Relaxed structures from a DFT study of these cases:
- S on C's site with added H near the interface of SiO2 on 4H-SiC(11-20)
- S on C's site near the interface of SiO2 on 4H-SiC(11-20)

They can include metastable forms and reference structures, such as a clean host or a free molecule. Learned potentials proposed many of the starting structures, and made any amorphous part.

A periodic cell (C79H5O57SSi106, net moment 1 μB), relaxed in r2SCAN:
248
Lattice="10.6618 0 0 0 10.0772 0 0.455 0.5969 26.1351" pbc="T T T"
C 8.106 2.131 0.502
Si 2.811 0.176 0.6
C 2.83 2.098 0.564
C 4.558 7.098 0.634
C 6.423 9.54 0.62
Si 8.125 0.232 0.704
Si 6.335 2.747 0.747
Si 4.577 5.207 0.69
C 10.056 7.242 0.726
Si 6.351 7.644 0.651
C 1.092 9.534 0.737
Si 1.027 2.657 0.756
C 0.943 4.553 0.756
C 6.345 4.619 0.79
Si 9.929 5.373 0.759
Si 1.18 7.691 0.873
Si 9.03 2.753 2.116
Si 0.137 0.196 2.206
Si 5.458 0.173 2.154
C 0.129 2.08 2.248
C 5.471 2.061 2.237
Si 3.707 2.692 2.163
C 3.696 4.576 2.214
C 9.037 4.644 2.244
C 7.28 7.13 2.205
Si 3.729 7.736 2.228
Si 9.056 7.794 2.218
C 3.685 9.64 2.172
C 9.026 9.681 2.213
Si 1.923 5.187 2.266
Si 7.259 5.247 2.284
C 1.994 7.057 2.353
Si 2.814 0.193 3.725
Si 8.142 0.221 3.742
C 2.807 2.086 3.718
C 8.146 2.114 3.699
Si 6.393 7.758 3.747
C 1.041 9.635 3.743
C 6.371 9.642 3.71
Si 1.025 2.707 3.776
Si 6.364 2.708 3.76
C 1.03 4.588 3.796
C 6.363 4.598 3.79
Si 4.591 5.225 3.757
Si 9.924 5.239 3.783
C 4.625 7.125 3.751
C 9.929 7.14 3.764
Si 1.049 7.746 3.805
Si 0.15 0.196 5.289
Si 5.482 0.195 5.267
C 0.145 2.087 5.307
C 5.48 2.088 5.292
Si 3.702 2.712 5.268
Si 9.034 2.722 5.271
C 3.704 4.602 5.294
C 9.035 4.609 5.309
Si 1.929 5.232 5.317
Si 7.26 5.237 5.312
C 1.938 7.127 5.329
C 7.27 7.132 5.29
Si 3.715 7.753 5.284
Si 9.04 7.763 5.299
C 3.706 9.641 5.264
C 9.032 9.653 5.279
Si 2.82 0.199 6.807
Si 8.15 0.202 6.821
C 2.815 2.094 6.81
C 8.147 2.097 6.816
Si 1.037 2.717 6.842
Si 6.37 2.716 6.828
C 6.373 4.606 6.843
Si 4.599 5.237 6.83
Si 9.929 5.242 6.841
C 4.605 7.131 6.816
C 9.93 7.137 6.835
Si 6.381 7.76 6.824
C 1.042 9.647 6.827
C 6.374 9.646 6.81
C 1.042 4.606 6.851
Si 1.045 7.759 6.851
Si 3.706 2.72 8.348
Si 3.71 7.762 8.34
C 3.713 9.648 8.338
Si 0.153 0.204 8.372
Si 5.488 0.2 8.354
C 0.151 2.099 8.386
C 5.483 2.094 8.362
Si 9.038 2.723 8.364
C 3.712 4.609 8.37
C 9.043 4.612 8.373
Si 1.935 5.241 8.383
Si 7.268 5.244 8.372
C 1.937 7.136 8.384
C 7.266 7.138 8.364
Si 9.043 7.764 8.374
C 9.039 9.651 8.358
C 2.813 2.097 9.874
C 8.15 2.103 9.904
Si 1.04 2.725 9.931
Si 6.374 2.718 9.898
C 1.054 4.613 9.925
C 6.382 4.607 9.909
Si 4.609 5.237 9.905
Si 9.939 5.252 9.905
C 4.604 7.133 9.877
C 9.935 7.142 9.91
Si 1.034 7.767 9.915
Si 6.385 7.768 9.9
C 1.051 9.656 9.905
C 6.382 9.652 9.901
Si 2.821 10.286 9.873
Si 8.166 10.285 9.902
Si 3.64 7.828 11.299
C 5.482 2.103 11.434
Si 3.695 2.691 11.413
Si 9.047 2.72 11.444
C 3.718 4.584 11.44
C 9.058 4.611 11.439
Si 7.285 5.254 11.425
C 7.295 7.131 11.41
C 3.706 9.668 11.401
C 9.073 9.67 11.419
Si 5.49 10.288 11.443
C 10.817 2.115 11.495
Si 1.946 5.241 11.464
C 1.928 7.139 11.466
Si 9.057 7.793 11.474
Si 10.834 10.291 11.454
C 2.774 2.057 12.897
C 8.151 2.075 12.978
Si 1.065 2.745 13.05
Si 6.4 2.711 12.96
C 1.107 4.642 13.031
C 6.412 4.592 12.991
Si 4.603 5.039 13.006
Si 9.982 5.255 12.951
C 9.964 7.127 12.984
Si 1.052 7.78 13.037
Si 6.739 7.934 12.988
C 1.035 9.645 12.991
C 6.413 9.748 12.989
Si 2.823 10.232 13.006
Si 8.199 10.228 12.985
S 4.62 7.178 13.107
Si 3.6 2.562 14.436
Si 9.035 2.716 14.439
Si 7.378 5.293 14.396
H 2.927 7.587 14.365
C 3.799 9.755 14.388
Si 5.455 0.331 14.466
C 5.432 2.193 14.479
C 9.081 4.599 14.483
C 7.358 7.139 14.539
Si 9.088 7.74 14.519
C 9.083 9.594 14.522
Si 10.815 10.222 14.546
C 10.788 2.044 14.593
C 3.719 4.506 14.583
Si 1.999 5.348 14.583
C 1.933 7.221 14.623
H 8.585 9.971 15.424
H 2.976 2.152 15.708
O 5.737 2.915 15.723
O 0.992 4.984 15.809
O 9.773 6.919 15.831
O 6.355 5.295 15.873
Si 10.066 5.309 15.923
Si 4.278 8.95 15.88
O 0.765 9.523 15.892
O 8.511 2.331 15.965
O 0.397 2.426 16.01
Si 4.94 4.333 15.964
O 5.767 9.742 15.988
Si 6.43 7.039 16.109
O 4.869 7.388 16.062
Si 1.657 8.203 16.229
Si 9.74 2.792 16.949
O 3.026 8.856 16.883
O 9.628 4.417 17.22
O 4.34 4.583 17.42
O 7.159 7.228 17.527
O 1.169 7.309 17.51
O 9.738 2.051 18.354
Si 4.46 4.265 19.003
Si 7.072 8 18.967
O 5.6 8.68 18.956
Si 1.423 7.653 19.072
O 8.376 8.959 19.058
O 3.934 2.786 19.291
O 6.02 4.377 19.394
O 2.977 7.974 19.373
O 0.403 8.865 19.402
O 3.769 10.373 19.581
O 3.59 5.324 19.828
Si 4.233 8.866 19.812
Si 9.296 2.127 19.905
O 7.745 2.521 20.037
O 1.169 6.375 20.048
Si 9.639 9.222 20.061
Si 3.283 1.657 20.229
O 1.681 1.859 20.266
O 7.166 7.071 20.27
O 9.565 0.678 20.522
Si 6.831 3.699 20.628
O 10.177 3.174 20.759
Si 2.373 5.635 20.855
Si 0.989 2.866 21.333
O 1.799 4.256 21.446
O 7.71 4.824 21.364
O 9.563 8.379 21.42
O 4.558 8.53 21.36
O 5.777 3.178 21.706
Si 7.143 6.294 21.685
O 3.698 1.707 21.788
O 2.986 6.516 22.074
O 5.617 6.274 22.231
Si 4.371 7.3 22.397
Si 4.969 2.17 22.652
O 0.996 2.206 22.821
O 8.073 6.933 22.843
Si 8.917 8.314 22.884
O 5.869 0.895 22.996
O 7.919 9.532 23.193
Si 7.159 0.664 23.94
O 8.054 2.022 23.909
O 4.393 7.904 23.889
O 4.52 2.907 24.003
O 10.038 3.751 24.023
O 10.119 8.28 23.971
Si 0.851 3.101 24.162
O 2.211 4.003 24.323
O 7.597 4.564 24.421
Si 8.638 3.297 24.726
Si 3.635 3.675 25.1
Si 3.962 8.367 25.363
Si 10.306 8.997 25.4
O 6.457 10.508 25.404
O 4.318 5.106 25.504
Si 7.782 5.809 25.48
O 7.466 7.437 25.46
O 0.975 9.97 25.509
O 3.87 10.006 25.456
O 9.153 10.133 25.516
O 0.749 2.457 25.646
H 6.014 2.912 25.719
O 9.393 5.665 25.651
O 2.476 7.756 25.69
H 1.924 5.543 26.02

A periodic cell (C79H5O57SSi106, charge -1), relaxed in r2SCAN:
248
Lattice="10.6618 0 0 0 10.0772 0 0.455 0.5969 26.1351" pbc="T T T"
C 8.103 2.129 0.501
Si 2.809 0.173 0.602
C 2.827 2.095 0.563
C 4.555 7.096 0.632
C 6.421 9.538 0.62
Si 8.122 0.229 0.706
Si 6.332 2.745 0.749
Si 4.574 5.205 0.691
C 10.053 7.24 0.724
Si 6.349 7.642 0.652
C 1.089 9.533 0.736
Si 1.024 2.655 0.758
C 0.94 4.551 0.755
C 6.343 4.617 0.79
Si 9.926 5.371 0.762
Si 1.177 7.689 0.874
Si 9.027 2.751 2.119
Si 0.134 0.193 2.209
Si 5.456 0.17 2.156
C 0.127 2.078 2.247
C 5.468 2.059 2.235
Si 3.704 2.689 2.166
C 3.693 4.574 2.212
C 9.035 4.642 2.243
C 7.278 7.128 2.203
Si 3.727 7.734 2.23
Si 9.054 7.792 2.221
C 3.682 9.638 2.17
C 9.024 9.679 2.21
Si 1.92 5.184 2.268
Si 7.256 5.246 2.287
C 1.991 7.055 2.351
Si 2.811 0.19 3.728
Si 8.14 0.219 3.744
C 2.804 2.083 3.715
C 8.144 2.112 3.697
C 4.623 7.123 3.748
Si 6.39 7.756 3.749
C 1.039 9.633 3.741
C 6.369 9.639 3.707
Si 1.022 2.705 3.78
Si 6.362 2.706 3.762
C 1.028 4.586 3.795
C 6.36 4.596 3.787
Si 4.589 5.223 3.76
Si 9.921 5.238 3.787
C 9.926 7.139 3.762
Si 1.047 7.744 3.808
Si 0.148 0.194 5.293
Si 5.48 0.193 5.272
C 0.142 2.085 5.305
C 5.478 2.086 5.288
Si 3.699 2.71 5.272
Si 9.031 2.72 5.276
C 3.701 4.6 5.291
C 9.033 4.607 5.307
Si 1.927 5.23 5.321
Si 7.257 5.235 5.315
C 1.935 7.126 5.326
C 7.267 7.13 5.285
Si 3.713 7.751 5.288
Si 9.038 7.761 5.304
C 3.704 9.639 5.261
C 9.03 9.652 5.275
Si 2.818 0.196 6.811
Si 8.149 0.198 6.825
C 2.812 2.092 6.806
C 8.145 2.095 6.813
Si 1.035 2.715 6.847
Si 6.368 2.714 6.831
C 1.04 4.604 6.848
C 6.371 4.604 6.84
Si 4.597 5.236 6.834
Si 9.927 5.243 6.846
C 4.603 7.129 6.812
C 9.927 7.137 6.834
Si 6.38 7.758 6.827
C 1.04 9.646 6.824
C 6.373 9.644 6.806
Si 1.041 7.758 6.856
Si 3.706 7.76 8.345
C 3.713 9.645 8.334
Si 0.15 0.202 8.379
Si 5.488 0.195 8.358
C 0.149 2.098 8.384
C 5.48 2.089 8.357
Si 3.705 2.717 8.351
Si 9.036 2.725 8.369
C 3.71 4.606 8.366
C 9.042 4.613 8.371
Si 1.933 5.242 8.387
Si 7.267 5.244 8.376
C 1.933 7.135 8.38
C 7.264 7.136 8.358
Si 9.043 7.762 8.39
C 9.037 9.65 8.353
C 2.813 2.093 9.87
C 8.147 2.104 9.899
Si 1.041 2.726 9.934
Si 6.373 2.716 9.897
C 1.052 4.614 9.921
C 6.379 4.598 9.9
Si 4.609 5.237 9.906
Si 9.935 5.264 9.912
C 4.599 7.131 9.869
C 9.928 7.149 9.92
Si 1.024 7.765 9.921
Si 6.382 7.761 9.903
C 6.383 9.65 9.899
C 1.056 9.654 9.899
Si 2.823 10.28 9.876
Si 8.169 10.287 9.904
Si 3.648 7.816 11.313
C 5.483 2.104 11.427
Si 3.699 2.691 11.411
C 3.717 4.58 11.434
C 9.058 4.606 11.436
Si 7.281 5.25 11.423
C 7.281 7.106 11.381
C 3.707 9.663 11.398
C 9.089 9.693 11.396
Si 5.489 10.288 11.45
Si 10.836 10.294 11.449
C 10.822 2.118 11.493
Si 9.044 2.714 11.451
Si 1.949 5.243 11.463
C 1.928 7.138 11.459
Si 9.019 7.824 11.537
C 2.779 2.051 12.89
Si 9.986 5.254 12.947
C 8.155 2.063 12.975
Si 1.071 2.744 13.046
Si 6.408 2.702 12.962
C 1.113 4.636 13.025
C 6.409 4.584 12.988
Si 4.603 5.059 13
C 9.986 7.114 12.988
Si 1.057 7.776 13.035
Si 6.915 7.996 12.975
C 1.036 9.644 12.986
C 6.389 9.773 12.988
Si 2.825 10.225 13.005
Si 8.201 10.162 12.989
S 4.647 7.176 13.09
Si 3.602 2.56 14.429
Si 9.035 2.711 14.425
Si 7.381 5.295 14.385
H 2.943 7.564 14.351
C 3.782 9.754 14.401
C 5.43 2.186 14.48
C 9.084 4.596 14.477
Si 9.074 7.759 14.489
Si 10.824 10.225 14.546
Si 5.443 10.402 14.46
C 10.794 2.046 14.589
C 3.718 4.502 14.577
Si 2.001 5.347 14.576
C 7.358 7.125 14.556
C 1.945 7.218 14.62
C 9.099 9.613 14.551
H 8.623 9.998 15.459
H 2.97 2.151 15.697
O 5.718 2.899 15.739
O 0.992 4.985 15.803
O 9.781 6.928 15.82
O 6.35 5.277 15.879
Si 10.066 5.324 15.908
Si 4.278 8.938 15.876
O 0.793 9.533 15.893
O 8.512 2.339 15.961
O 0.402 2.429 16.01
Si 4.934 4.327 15.954
O 5.762 9.736 15.987
Si 6.428 7.021 16.101
O 4.868 7.376 16.074
Si 1.668 8.202 16.216
Si 9.742 2.808 16.933
O 3.036 8.839 16.898
O 9.633 4.43 17.214
O 4.33 4.577 17.417
O 7.146 7.211 17.534
O 1.171 7.311 17.506
O 9.738 2.07 18.346
Si 4.457 4.26 18.991
Si 7.071 7.996 18.957
O 5.606 8.693 18.967
Si 1.426 7.651 19.06
O 8.381 8.949 19.052
O 3.946 2.776 19.294
O 6.014 4.381 19.397
O 2.982 7.957 19.385
O 0.414 8.867 19.409
O 3.748 10.364 19.587
O 3.583 5.306 19.832
Si 4.233 8.863 19.809
Si 9.294 2.132 19.89
O 7.742 2.521 20.038
O 1.165 6.375 20.044
Si 9.643 9.222 20.051
Si 3.28 1.656 20.227
O 1.68 1.871 20.265
O 7.162 7.077 20.272
O 9.563 0.68 20.506
Si 6.827 3.701 20.624
O 10.168 3.172 20.762
Si 2.368 5.636 20.851
Si 0.982 2.872 21.332
O 7.706 4.826 21.363
O 9.563 8.388 21.418
O 4.558 8.531 21.362
O 1.784 4.266 21.454
O 5.778 3.178 21.709
Si 7.141 6.297 21.681
O 3.696 1.707 21.788
O 2.985 6.515 22.071
O 5.616 6.275 22.235
Si 4.368 7.3 22.395
Si 4.967 2.17 22.651
O 0.993 2.207 22.82
O 8.074 6.935 22.838
Si 8.916 8.317 22.88
O 5.867 0.896 22.997
O 7.916 9.533 23.191
Si 7.157 0.664 23.94
O 8.052 2.022 23.908
O 4.387 7.903 23.888
O 4.516 2.907 24.002
O 10.036 3.75 24.023
O 10.116 8.282 23.968
Si 0.849 3.101 24.162
O 2.209 4.002 24.322
O 7.596 4.564 24.42
Si 8.636 3.296 24.729
Si 3.633 3.672 25.102
Si 3.959 8.365 25.364
Si 10.303 8.996 25.401
O 6.455 10.507 25.402
O 4.316 5.104 25.503
Si 7.779 5.807 25.482
O 7.462 7.435 25.458
O 0.97 9.97 25.507
O 3.866 10.004 25.455
O 9.149 10.132 25.513
O 0.748 2.456 25.644
H 6.014 2.914 25.717
O 9.391 5.664 25.65
O 2.472 7.756 25.688
H 1.921 5.541 26.019

A periodic cell (C79H5O57SSi106, net moment 1 μB), relaxed in r2SCAN:
248
Lattice="10.6618 0 0 0 10.0772 0 0.455 0.5969 26.1351" pbc="T T T"
C 8.112 2.126 0.509
Si 2.82 0.17 0.604
C 2.837 2.09 0.573
C 4.569 7.091 0.636
C 6.432 9.535 0.621
Si 8.133 0.227 0.707
Si 4.585 5.199 0.693
C 10.068 7.234 0.728
Si 6.361 7.638 0.651
C 1.102 9.526 0.739
Si 1.034 2.648 0.763
Si 6.342 2.741 0.755
C 0.951 4.544 0.762
C 6.353 4.613 0.798
Si 9.938 5.365 0.765
Si 1.192 7.682 0.87
Si 9.039 2.745 2.122
Si 0.146 0.187 2.209
Si 5.468 0.164 2.158
C 5.48 2.053 2.244
Si 3.716 2.684 2.169
C 3.705 4.567 2.219
C 9.047 4.636 2.249
C 7.292 7.123 2.206
Si 3.74 7.727 2.229
Si 9.068 7.786 2.22
C 3.695 9.631 2.174
C 9.036 9.673 2.215
C 0.138 2.071 2.254
Si 1.932 5.178 2.27
Si 7.269 5.24 2.29
C 2.004 7.048 2.352
Si 2.825 0.183 3.727
Si 8.153 0.211 3.745
C 2.817 2.076 3.724
C 8.156 2.105 3.706
Si 6.403 7.749 3.749
C 1.052 9.625 3.746
C 6.382 9.633 3.713
Si 1.036 2.697 3.782
Si 6.375 2.699 3.768
C 1.042 4.578 3.801
C 6.374 4.589 3.796
Si 4.602 5.217 3.761
Si 9.935 5.23 3.787
C 4.636 7.116 3.751
C 9.94 7.131 3.766
Si 1.062 7.736 3.805
Si 0.163 0.184 5.293
Si 5.492 0.184 5.271
C 0.156 2.075 5.312
C 5.492 2.078 5.302
Si 3.713 2.703 5.274
Si 9.046 2.711 5.276
C 3.717 4.592 5.299
C 9.047 4.597 5.314
Si 1.942 5.221 5.321
Si 7.271 5.227 5.318
C 1.951 7.117 5.327
C 7.281 7.122 5.292
Si 3.729 7.742 5.286
Si 9.051 7.752 5.298
C 3.718 9.63 5.264
C 9.045 9.642 5.281
Si 2.837 0.19 6.806
Si 8.163 0.19 6.821
C 2.828 2.084 6.814
C 8.16 2.085 6.824
Si 1.051 2.705 6.845
Si 6.384 2.707 6.839
Si 4.611 5.232 6.836
Si 9.945 5.229 6.843
C 4.614 7.123 6.817
C 9.946 7.124 6.831
Si 1.06 7.743 6.849
Si 6.387 7.747 6.825
C 1.056 9.635 6.834
C 6.389 9.635 6.812
C 1.056 4.589 6.854
C 6.387 4.596 6.852
Si 5.502 0.192 8.349
C 3.735 9.645 8.327
Si 0.163 0.196 8.376
C 0.165 2.088 8.392
C 5.502 2.086 8.383
Si 3.719 2.704 8.356
Si 9.055 2.711 8.368
C 3.729 4.593 8.377
C 9.06 4.598 8.38
Si 1.951 5.224 8.385
Si 7.286 5.231 8.379
C 1.947 7.109 8.371
C 7.288 7.125 8.363
Si 3.712 7.761 8.36
Si 9.063 7.75 8.364
C 9.052 9.638 8.358
C 2.825 2.07 9.876
C 8.172 2.085 9.917
Si 1.061 2.708 9.935
Si 6.396 2.707 9.921
C 1.072 4.596 9.935
C 6.407 4.595 9.927
Si 4.63 5.218 9.911
Si 9.962 5.236 9.905
C 4.656 7.101 9.852
C 9.971 7.127 9.89
Si 1.098 7.769 9.913
Si 6.412 7.751 9.895
C 6.396 9.638 9.899
C 1.043 9.656 9.917
Si 2.831 10.235 9.863
Si 8.181 10.266 9.898
Si 3.548 7.884 11.097
Si 3.705 2.669 11.405
Si 9.066 2.714 11.449
C 3.731 4.551 11.445
C 7.347 7.127 11.427
Si 9.132 7.756 11.428
C 9.08 9.64 11.43
C 3.726 9.699 11.421
Si 5.507 10.282 11.431
C 5.502 2.091 11.473
C 10.832 2.103 11.516
C 9.083 4.602 11.451
Si 1.963 5.222 11.476
Si 7.308 5.226 11.452
C 1.924 7.106 11.488
Si 10.845 10.279 11.465
C 2.785 2.067 12.914
C 8.163 2.067 12.991
Si 6.41 2.692 13.024
C 6.441 4.572 13.021
Si 4.626 4.952 13.021
Si 9.997 5.25 12.969
S 4.594 7.068 12.975
C 10.008 7.131 12.988
Si 6.606 7.828 12.958
C 1.063 9.638 13.025
C 6.427 9.678 12.961
Si 2.81 10.286 12.964
Si 8.195 10.256 12.957
Si 1.067 2.747 13.075
C 1.127 4.642 13.057
Si 1.135 7.762 13.075
H 4.285 8.95 13.527
C 3.896 9.604 14.3
Si 3.619 2.555 14.459
Si 9.036 2.738 14.455
C 9.078 4.623 14.488
Si 7.327 5.31 14.513
C 7.34 7.177 14.518
Si 9.096 7.718 14.5
C 9.062 9.569 14.452
Si 10.774 10.216 14.547
C 10.781 2.039 14.617
C 5.436 2.079 14.561
C 3.754 4.457 14.616
Si 2.041 5.342 14.615
Si 5.571 10.284 14.553
C 2.015 7.231 14.703
H 8.559 9.948 15.349
Si 3.528 8.184 15.361
H 2.947 1.991 15.648
O 1.004 4.985 15.823
O 9.808 6.934 15.814
O 6.308 9.519 15.814
O 5.559 2.718 15.88
O 6.443 5.063 15.869
Si 10.071 5.297 15.925
O 4.857 7.363 15.866
O 0.562 9.477 15.94
O 8.496 2.342 15.972
O 0.383 2.415 16.035
Si 5.021 4.289 16.012
Si 6.405 7.874 15.991
Si 1.335 8.09 16.302
O 2.813 8.685 16.724
Si 9.721 2.795 16.97
O 9.634 4.423 17.23
O 4.328 4.597 17.424
O 7.096 7.518 17.414
O 0.94 7.257 17.641
O 9.706 2.065 18.378
Si 7.075 8.116 18.936
Si 4.426 4.288 19.006
O 5.607 8.801 19.031
Si 1.391 7.687 19.145
O 8.401 9.051 19.075
O 3.934 2.794 19.293
O 2.98 7.964 19.276
O 5.978 4.416 19.422
O 0.447 8.965 19.465
O 3.638 10.382 19.55
O 3.517 5.318 19.833
Si 4.182 8.905 19.793
Si 9.268 2.172 19.932
O 7.711 2.547 20.045
Si 9.656 9.295 20.092
Si 3.246 1.684 20.222
O 1.151 6.457 20.174
O 7.21 7.089 20.169
O 1.652 1.93 20.267
O 9.562 0.741 20.581
Si 6.8 3.73 20.637
O 10.146 3.231 20.772
Si 2.355 5.653 20.912
O 7.701 4.858 21.339
Si 0.954 2.904 21.353
O 9.579 8.421 21.428
O 4.443 8.585 21.358
O 1.758 4.29 21.507
Si 7.156 6.346 21.607
O 5.767 3.21 21.737
O 3.699 1.706 21.772
O 5.626 6.355 22.138
O 3.004 6.507 22.125
Si 4.368 7.341 22.389
Si 4.96 2.171 22.65
O 0.977 2.208 22.826
O 8.069 6.96 22.793
Si 8.921 8.329 22.884
O 5.871 0.901 22.99
O 7.923 9.542 23.202
Si 7.156 0.672 23.941
O 8.055 2.027 23.915
O 4.432 7.915 23.892
O 4.507 2.883 24.013
O 10.042 3.755 24.038
O 10.116 8.271 23.976
Si 0.851 3.097 24.173
O 2.212 3.996 24.336
O 7.601 4.566 24.424
Si 8.64 3.299 24.733
Si 3.638 3.666 25.109
Si 3.979 8.365 25.364
Si 10.314 8.99 25.404
O 6.462 10.509 25.407
O 4.327 5.095 25.508
Si 7.787 5.804 25.488
O 7.473 7.431 25.458
O 0.985 9.96 25.51
O 3.88 10.003 25.46
O 9.166 10.13 25.52
O 0.753 2.447 25.655
H 6.02 2.909 25.726
O 9.398 5.66 25.66
O 2.492 7.751 25.686
H 1.932 5.534 26.025

A periodic cell (C79H5O57SSi106, charge -1), relaxed in r2SCAN:
248
Lattice="10.6618 0 0 0 10.0772 0 0.455 0.5969 26.1351" pbc="T T T"
C 8.108 2.126 0.508
Si 2.818 0.169 0.606
C 2.833 2.091 0.571
C 4.565 7.092 0.635
C 6.429 9.535 0.624
Si 8.13 0.226 0.711
Si 4.581 5.201 0.698
C 10.064 7.235 0.727
Si 6.358 7.638 0.656
C 1.099 9.527 0.738
Si 1.03 2.649 0.766
Si 6.337 2.742 0.759
C 0.947 4.545 0.761
C 6.349 4.613 0.799
Si 9.934 5.366 0.769
Si 1.19 7.682 0.87
Si 9.035 2.745 2.127
Si 0.144 0.186 2.212
Si 5.465 0.164 2.163
C 5.476 2.053 2.245
Si 3.712 2.684 2.174
C 3.702 4.568 2.219
C 9.043 4.636 2.25
C 7.288 7.123 2.206
Si 3.737 7.728 2.234
Si 9.065 7.786 2.224
C 3.692 9.632 2.17
C 9.033 9.673 2.214
C 0.134 2.071 2.253
Si 1.929 5.178 2.273
Si 7.265 5.24 2.296
C 2.001 7.047 2.347
Si 2.822 0.181 3.729
Si 8.149 0.211 3.749
C 2.814 2.076 3.722
C 8.152 2.104 3.704
C 4.633 7.117 3.75
C 1.049 9.625 3.742
C 6.379 9.633 3.712
Si 1.033 2.696 3.785
Si 6.371 2.699 3.774
C 1.038 4.578 3.799
C 6.37 4.589 3.797
Si 4.599 5.219 3.768
Si 9.932 5.23 3.792
C 9.937 7.131 3.764
Si 1.06 7.736 3.807
Si 6.398 7.749 3.755
Si 0.161 0.182 5.296
Si 5.487 0.183 5.278
C 0.152 2.072 5.308
C 5.489 2.079 5.303
Si 3.71 2.705 5.28
Si 9.043 2.71 5.28
C 3.715 4.594 5.3
C 9.044 4.597 5.313
Si 1.94 5.223 5.325
Si 7.267 5.229 5.324
C 1.948 7.117 5.319
C 7.275 7.123 5.292
Si 3.727 7.742 5.299
Si 9.045 7.752 5.303
C 3.713 9.631 5.257
C 9.042 9.642 5.278
Si 2.838 0.194 6.805
Si 8.159 0.186 6.823
C 2.824 2.087 6.81
C 8.158 2.085 6.822
Si 1.048 2.704 6.844
Si 6.381 2.709 6.845
C 1.052 4.583 6.848
Si 4.607 5.242 6.846
Si 9.944 5.229 6.846
C 4.604 7.129 6.826
C 9.94 7.124 6.826
Si 1.056 7.739 6.847
Si 6.375 7.745 6.835
C 1.054 9.634 6.831
C 6.389 9.634 6.809
C 6.384 4.598 6.854
Si 5.499 0.193 8.349
C 1.931 7.09 8.344
C 3.744 9.662 8.302
Si 0.156 0.2 8.379
C 0.164 2.091 8.385
C 5.504 2.087 8.384
Si 3.714 2.698 8.365
Si 9.057 2.712 8.37
C 3.729 4.588 8.379
C 9.061 4.598 8.38
Si 1.95 5.221 8.384
Si 7.286 5.233 8.384
C 7.29 7.124 8.363
Si 9.067 7.748 8.371
Si 3.679 7.783 8.411
C 9.048 9.636 8.353
C 2.824 2.054 9.873
C 8.177 2.08 9.916
Si 1.07 2.701 9.934
Si 6.4 2.705 9.924
C 1.075 4.59 9.935
C 6.412 4.588 9.928
Si 4.633 5.219 9.918
Si 9.971 5.244 9.906
C 4.678 7.083 9.855
C 9.986 7.131 9.887
Si 6.41 7.744 9.901
Si 1.157 7.791 9.909
C 6.396 9.635 9.899
C 1.017 9.675 9.911
Si 2.829 10.174 9.863
Si 8.182 10.26 9.9
Si 3.455 7.956 10.94
Si 3.705 2.659 11.398
Si 9.071 2.712 11.448
C 3.736 4.542 11.448
C 9.088 4.598 11.45
C 7.356 7.123 11.431
Si 9.141 7.751 11.423
C 9.08 9.635 11.433
C 3.74 9.724 11.44
Si 5.507 10.278 11.436
C 5.509 2.088 11.473
C 10.835 2.101 11.518
Si 1.971 5.222 11.478
Si 7.312 5.224 11.451
C 1.919 7.088 11.507
Si 10.843 10.278 11.461
C 2.786 2.064 12.916
C 8.166 2.059 12.991
Si 6.414 2.687 13.021
C 6.448 4.565 13.022
Si 4.635 4.97 13.019
Si 10.003 5.246 12.965
S 4.595 7.064 12.974
C 10.013 7.126 12.989
Si 6.59 7.81 12.959
C 1.068 9.632 13.022
C 6.432 9.668 12.965
Si 8.196 10.245 12.958
Si 2.818 10.282 12.964
Si 1.071 2.742 13.073
C 1.129 4.631 13.06
Si 1.144 7.753 13.068
H 4.27 8.943 13.521
C 3.897 9.595 14.307
Si 3.622 2.551 14.454
Si 9.04 2.73 14.45
C 9.083 4.615 14.488
Si 7.331 5.306 14.509
C 7.349 7.171 14.522
Si 9.101 7.711 14.495
C 9.07 9.563 14.454
Si 10.782 10.207 14.541
Si 5.573 10.273 14.547
C 10.784 2.029 14.616
C 5.438 2.071 14.559
C 3.758 4.451 14.615
Si 2.045 5.334 14.609
C 2.017 7.222 14.707
Si 3.539 8.163 15.354
H 8.567 9.94 15.351
H 2.955 1.989 15.646
O 1.011 4.979 15.827
O 9.816 6.928 15.815
O 6.313 9.514 15.816
O 5.563 2.712 15.88
O 6.45 5.055 15.871
Si 10.078 5.291 15.917
O 4.866 7.356 15.897
O 0.573 9.474 15.941
O 8.501 2.338 15.973
O 0.39 2.407 16.036
Si 5.025 4.284 15.999
Si 6.412 7.869 15.985
Si 1.343 8.082 16.293
O 2.822 8.663 16.726
Si 9.728 2.793 16.961
O 9.642 4.419 17.23
O 4.337 4.592 17.42
O 7.107 7.521 17.417
O 0.936 7.265 17.646
O 9.713 2.065 18.376
Si 7.079 8.12 18.931
Si 4.428 4.295 18.997
O 5.611 8.805 19.035
Si 1.39 7.698 19.141
O 8.401 9.061 19.081
O 3.945 2.799 19.302
O 2.979 7.972 19.288
O 5.974 4.431 19.433
O 0.45 8.977 19.472
O 3.645 10.389 19.558
O 3.51 5.32 19.822
Si 4.186 8.91 19.793
Si 9.271 2.18 19.923
O 7.715 2.559 20.036
Si 9.657 9.306 20.094
Si 3.251 1.691 20.225
O 1.148 6.47 20.176
O 7.214 7.097 20.17
O 1.657 1.939 20.267
O 9.561 0.752 20.584
Si 6.803 3.737 20.637
O 10.147 3.24 20.767
Si 2.354 5.662 20.904
O 7.703 4.864 21.34
Si 0.954 2.913 21.351
O 9.581 8.433 21.431
O 4.449 8.591 21.36
O 1.755 4.301 21.505
Si 7.159 6.352 21.605
O 5.778 3.206 21.739
O 3.698 1.715 21.777
O 5.629 6.359 22.138
O 3.008 6.511 22.119
Si 4.37 7.345 22.389
Si 4.962 2.175 22.654
O 0.975 2.216 22.822
O 8.071 6.965 22.79
Si 8.92 8.336 22.885
O 5.867 0.902 22.995
O 7.918 9.547 23.201
Si 7.154 0.675 23.946
O 8.051 2.031 23.914
O 4.429 7.917 23.892
O 4.508 2.894 24.012
O 10.038 3.755 24.037
O 10.114 8.276 23.977
Si 0.848 3.102 24.174
O 2.211 3.998 24.331
O 7.599 4.569 24.425
Si 8.637 3.301 24.739
Si 3.635 3.668 25.113
Si 3.976 8.366 25.367
Si 10.309 8.992 25.408
O 6.459 10.511 25.409
O 4.324 5.099 25.508
Si 7.784 5.805 25.494
O 7.469 7.432 25.458
O 0.979 9.963 25.508
O 3.876 10.004 25.456
O 9.159 10.132 25.519
O 0.751 2.45 25.652
H 6.018 2.913 25.727
O 9.395 5.661 25.66
O 2.487 7.754 25.68
H 1.928 5.536 26.024
